{"compound": "cubic ruthenium diselenide", "system": "at 6 GPa", "method": "DFT-LDA", "remark": "doubtful: the gap is so narrow that the bands may be crossed or inverted", "computed energy gap [eV]": 0.12, "measured": "RuSe2 (Pa-3) at ambient pressure: band gap 0.9 eV"}